compound	space group	system	theory	remark	result
RbLiHgF6	P312	(11-20) surface, 8.1 Å film	HSE12s+SOC	-	electron affinity 8.48 eV
(111)-oriented AuCu3-type GaPu3 surface	-	d_slab = 7.7 Å	DFT-PBEsol	not the ground state	density of states within about 0.2 eV of the Fermi level 3.890 states/eV per atom; spin polarisation near the Fermi level 76.17 %
(001)-oriented ScSe2 surface	C2/m, monoclinic	d_slab = 10.4 Å	DFT-PBEsol	-	computed band gap 0.84 eV
ordered Mg0.25Hg0.75S	P-43m, cubic	phosphorus replacing sulfur, sublattice concentration 1/32	r2SCAN+D3(BJ)+SOC	doubtful: it includes the strain energy of another functional's geometry	substitution energy 2.12 eV
Heusler Co2FeGe	-	chromium replacing iron, sublattice concentration 1/8	DFT (LDA)	-	density of states within about 0.4 eV of the Fermi level 1.198 states/eV per atom; spin polarisation near the Fermi level -58.71 %; net spin moment of the cell 41.06 μB; largest spin moment on one atom 2.680 μB
Al5W	P6_322, hexagonal	-	DFT-HSE06	-	density of states within about 0.4 eV of the Fermi level 0.147 states/eV per atom
Al4Ga4Fe4Sc	I4/mmm, tetragonal	-	HISS	-	density of states within about 0.4 eV of the Fermi level 0.271 states/eV per atom; spin polarisation near the Fermi level -27.07 %; largest spin moment on one atom 2.646 μB
Al6Ni3PtCo2	P2/m, monoclinic	-	DFT-HSE06	-	computed band gap 0.00 eV